Computed values

According to rMGGAC, Ga$_{6}$P$_{2}$AsSb$_{3}$ [P3m1, No. 156] has an onset of strong absorption (10 per μm) of 2.762 eV, a reflectance at 589 nm of 30.79 %, a refractive index at 589 nm of 3.492, an extinction coefficient at 589 nm of 0.064, a refractive index at 193 nm of 1.350 and an extinction coefficient at 193 nm of 2.715.
According to HSE, AlScGa$_{4}$Y$_{2}$N$_{8}$ [Amm2, No. 38] has an onset of strong absorption (10 per μm) of 4.241 eV, a reflectance at 589 nm of 16.62 %, a refractive index at 589 nm of 2.377, an extinction coefficient at 589 nm of 0.000, a refractive index at 193 nm of 2.708 and an extinction coefficient at 193 nm of 1.541.
According to M08-SO, Pb3CdSe4 [Amm2] (at 2 GPa) has an onset of strong absorption (10 per μm) of 3.526 eV, a reflectance at 589 nm of 30.04 %, a refractive index at 589 nm of 3.425, a refractive index at 193 nm of 1.796 and an extinction coefficient at 193 nm of 3.066.
At the LAK level, ordered Sn$_{0.5}$Si$_{2.5}$N$_{4}$ [Pm, No. 6] shows an onset of strong absorption (10 per μm) of 5.368 eV, a reflectance at 589 nm of 11.46 %, a refractive index at 589 nm of 2.024, an extinction coefficient at 589 nm of 0.000, a refractive index at 193 nm of 2.450 and an extinction coefficient at 193 nm of 0.357.
According to r²SCAN, AlLuO$_{3}$ [R3m, No. 160] (on the lattice of BiAlO3) has an onset of strong absorption (10 per μm) of 5.651 eV, a reflectance at 589 nm of 11.58 %, a refractive index at 589 nm of 2.032, an extinction coefficient at 589 nm of 0.000, a refractive index at 193 nm of 2.773 and an extinction coefficient at 193 nm of 0.785. Experiment gives unstrained AlLuO3 (Pnma) a refractive index of 1.94 (298 K, Ce-activated).
At the GGA-PBEsol level, MgK$_{2}$Cl$_{2}$I$_{2}$ [I4/mmm, No. 139] shows an onset of strong absorption (10 per μm) of 4.943 eV, a reflectance at 589 nm of 10.47 %, a refractive index at 589 nm of 1.956, an extinction coefficient at 589 nm of 0.000, a refractive index at 193 nm of 2.442 and an extinction coefficient at 193 nm of 1.391.
According to HSE06+D3, ScNbF8 [Amm2] has an onset of strong absorption (10 per μm) of 7.269 eV, a reflectance at 589 nm of 5.117 %, a refractive index at 589 nm of 1.585, an extinction coefficient at 589 nm of 0.000, a refractive index at 193 nm of 1.813 and an extinction coefficient at 193 nm of 0.001.
According to r²SCAN, V$_{2}$SnO$_{6}$ [C2/c, No. 15] (on the lattice of SnNb2O6) has an onset of strong absorption (10 per μm) of 1.637 eV, a reflectance at 589 nm of 26.39 %, a refractive index at 589 nm of 2.990, an extinction coefficient at 589 nm of 0.573, a refractive index at 193 nm of 1.974 and an extinction coefficient at 193 nm of 1.608.
According to DD-PBE0, MgB$_{2}$GeO$_{6}$ [R$\bar{3}$, No. 148] (at 2 GPa) has an onset of strong absorption (10 per μm) of 9.105 eV, a reflectance at 589 nm of 6.186 %, a refractive index at 589 nm of 1.662, an extinction coefficient at 589 nm of 0.000, a refractive index at 193 nm of 1.780 and an extinction coefficient at 193 nm of 0.000.
According to HSE, CoNaRb$_{2}$H$_{6}$ [P$\bar{3}$m1, No. 164] (+1.2% shear strain between [0001] and [1-100]) has an onset of strong absorption (10 per μm) of 5.062 eV, a reflectance at 589 nm of 6.523 %, a refractive index at 589 nm of 1.686, an extinction coefficient at 589 nm of 0.000, a refractive index at 193 nm of 1.557 and an extinction coefficient at 193 nm of 0.693.
According to HSE, AlKSe$_{2}$ [I4/mcm, No. 140] (-1.2% biaxial strain in the (001) plane) has an onset of strong absorption (10 per μm) of 4.721 eV, a reflectance at 589 nm of 14.27 %, a refractive index at 589 nm of 2.214, an extinction coefficient at 589 nm of 0.000, a refractive index at 193 nm of 2.547 and an extinction coefficient at 193 nm of 1.544.
At the HSE level, ZrHf$_{2}$SiO$_{8}$ [P$\bar{4}$2m, No. 111] shows an onset of strong absorption (10 per μm) of 6.870 eV, a reflectance at 589 nm of 11.65 %, a refractive index at 589 nm of 2.036, an extinction coefficient at 589 nm of 0.000, a refractive index at 193 nm of 2.506 and an extinction coefficient at 193 nm of 0.070.